When the (0001) surface of MoPb2 [P6222] (10.1 Å film) is calculated with DFT-LDA (remark: doubtful: it includes the strain energy of another functional's geometry), the surface energy σ is 0.27 J m-2.